Simulation summary

At the PBEsol level, substitutional O on the N site (next to 3 Sc and 3 Y) in N3Sc2Y (P-3m1, trigonal) (1 in 12) shows a substitution energy E_sub of -3.2 eV.

At the SevenNet-l3i5 (machine-learned potential) level, C substituting for N in wurtzite InN (P63mc) (1 in 18) shows a substitution energy E_sub of 2.2 eV.

According to PBE, substitutional Cl on the O site in bismuth oxysulphide (I4/mmm, tetragonal) (1 in 10) (remark: doubtful: it includes the strain energy of another functional's geometry) has a substitution energy E_sub of 2.7 eV.

At the r2SCAN level, substitutional N on the O site (6-fold site) in ordered SrHf0.5Zr0.5O3 (I4/m, tetragonal) (1 in 24) (remark: doubtful: it includes the strain energy of another functional's geometry) shows a substitution energy E_sub of 5.9 eV.

According to PBE, Ga substituting for Al in PtCuAl4 (I422) (1 in 16) has a substitution energy E_sub of 0.3 eV.

According to PBE, substitutional Cl on the S site in antifluorite dipotassium sulfide (1 in 8) has a substitution energy E_sub of 0.1 eV.

At the LDA level, substitutional Zn on the Ga site (site 2 of 2) in ordered In0.5Ga0.5S0.25Se0.75 (P3m1, trigonal) (1 in 8) (remark: doubtful: it includes the strain energy of another functional's geometry) shows a substitution energy E_sub of 0.6 eV.

At the PBE level, substitutional As on the S site (site 2 of 3) in NbS3TeW (P3m1, trigonal) (1 in 12) (remark: doubtful: it includes the strain energy of another functional's geometry) shows a substitution energy E_sub of 1.6 eV.

According to WC, substitutional Cd on the In site in chalcopyrite copper indium selenide (1 in 8) (remark: doubtful: it includes the strain energy of another functional's geometry) has a substitution energy E_sub of 0.3 eV.

According to PET-OMat-S (machine-learned potential), Sb substituting for Sn in ZnSnO3 (R32) (1 in 8) has a substitution energy E_sub of 0.9 eV.

According to PBE, substitutional Y on the Sr site in Cu2O3Sr (Pmmn, orthorhombic) (1 in 8) has a substitution energy E_sub of -1.7 eV.

At the PBEsol level, substitutional Pb on the Sc site in CuSScTe (Pmm2, orthorhombic) (1 in 8) shows a substitution energy E_sub of 4.2 eV.

According to r2SCAN, Ge substituting for P in HfPN3 (Amm2) (1 in 6) has a substitution energy E_sub of 2.1 eV.

According to PBEsol, substitutional O on the N site (next to 5 Mo and 1 W) in ordered W0.25Mo0.75N (Fmm2, orthorhombic) (1 in 12) has a substitution energy E_sub of -0.1 eV.

At the PBE+D3(BJ) level, substitutional F on the O site (site 4 of 5) in ordered Mg0.4Zn0.6O (R3m, rhombohedral) (1 in 15) (remark: doubtful: it includes the strain energy of another functional's geometry) shows a substitution energy E_sub of 0.2 eV.

According to PBEsol, substitutional La on the Sr site (12-fold site) in n = 2 Ruddlesden–Popper O7Sr3Ti2 (1 in 12) has a substitution energy E_sub of -0.9 eV.